DFT results

1. CH$_{3}$C(CH$_{3}$)O/W(110): rev-vdW-DF2 (remark: this method missed its lab check on binding energies) ΔG$_{ads}$ (harmonic approximation, 200 °C, 10 Pa) -0.59 eV, ΔG$_{ads}$ (harmonic approximation, 300 °C, 10 Pa) -0.30 eV, ΔG$_{ads}$ (harmonic approximation, 400 °C, 10 Pa) -0.02 eV
2. MoF4 adsorbed on Mo(110): rev-vdW-DF2 (remark: this method missed its lab check on binding energies) ΔG$_{ads}$ (harmonic approximation, 200 °C, 10 Pa) -2.81 eV, ΔG$_{ads}$ (harmonic approximation, 300 °C, 10 Pa) -2.50 eV, ΔG$_{ads}$ (harmonic approximation, 400 °C, 10 Pa) -2.20 eV
3. SiI3OH adsorbed on Si-terminated tetragonal MoSi2(112): optB88-vdW//rev-vdW-DF2 (remark: the same calculation in rev-vdW-DF2 missed its lab check on binding energies) ΔG$_{ads}$ (harmonic approximation, 200 °C, 10 Pa) 0.50 eV, ΔG$_{ads}$ (harmonic approximation, 300 °C, 10 Pa) 0.79 eV, ΔG$_{ads}$ (harmonic approximation, 400 °C, 10 Pa) 1.07 eV
4. HI/Ru(0001): r²SCAN+rVV10//rev-vdW-DF2 (remark: the same calculation in rev-vdW-DF2 missed its lab check on binding energies; some starts fell apart, so it may be short-lived) ΔG$_{ads}$ (harmonic approximation, 200 °C, 10 Pa) 0.15 eV, ΔG$_{ads}$ (harmonic approximation, 300 °C, 10 Pa) 0.36 eV, ΔG$_{ads}$ (harmonic approximation, 400 °C, 10 Pa) 0.57 eV
5. C$_{2}$H$_{6}$ adsorbed on Si-terminated IrSi(011) (axes b < a < c): optB88-vdW//rev-vdW-DF2 (remark: the same calculation in rev-vdW-DF2 missed its lab check on binding energies) ΔG$_{ads}$ (harmonic approximation, 200 °C, 10 Pa) 0.64 eV, ΔG$_{ads}$ (harmonic approximation, 300 °C, 10 Pa) 0.82 eV, ΔG$_{ads}$ (harmonic approximation, 400 °C, 10 Pa) 1.01 eV
6. adsorbed CH$_{3}$CH(CH$_{3}$)NCH$_{2}$ on Si-terminated CoSi$_{2}$(111): rev-vdW-DF2 (remark: this method missed its lab check on binding energies) ΔG$_{ads}$ (harmonic approximation, 200 °C, 10 Pa) -0.06 eV, ΔG$_{ads}$ (harmonic approximation, 300 °C, 10 Pa) 0.24 eV, ΔG$_{ads}$ (harmonic approximation, 400 °C, 10 Pa) 0.52 eV
7. adsorbed (CH3)2NNH2 on β-phase Mo2N(001) with a mixed Mo–N termination: optB88-vdW//rev-vdW-DF2 (remark: the same calculation in rev-vdW-DF2 missed its lab check on binding energies) ΔG$_{ads}$ (harmonic approximation, 200 °C, 10 Pa) -0.49 eV, ΔG$_{ads}$ (harmonic approximation, 300 °C, 10 Pa) -0.22 eV, ΔG$_{ads}$ (harmonic approximation, 400 °C, 10 Pa) 0.06 eV
8. Co/Si-terminated CoSi(100) with adsorbed CH$_{3}$I: optB88-vdW//rev-vdW-DF2 (remark: the same calculation in rev-vdW-DF2 missed its lab check on binding energies) ΔG$_{ads}$ (harmonic approximation, 200 °C, 10 Pa) 0.09 eV, ΔG$_{ads}$ (harmonic approximation, 300 °C, 10 Pa) 0.31 eV, ΔG$_{ads}$ (harmonic approximation, 400 °C, 10 Pa) 0.53 eV